Computed values

Ni₂PdIn in P4/mmm, constrained to the Ni₂AuIn lattice; SCAN (remark: doubtful); mean Fermi velocity 3.057 10⁵ m/s